Crystal & Space group & Theory & Result \\
\hline
AlIn$_5$P$_6$ & P$\bar{3}$1m, trigonal & HSE06 hybrid DFT & volume 20.1 Å³ per atom \\
In$_2$Al$_2$NSb$_3$ & P3m1, trigonal & SCAN+rVV10 & density of states within about 0.2 eV of the Fermi level 0.137 states/eV per atom \\
TiV$_3$C$_4$ & Pmm2, orthorhombic & vdW-DF-C09 & volume 11.6 Å³ per atom \\
LaGa6 & P4/mmm & HSE06 hybrid DFT & density of states within about 0.2 eV of the Fermi level 0.157 states/eV per atom \\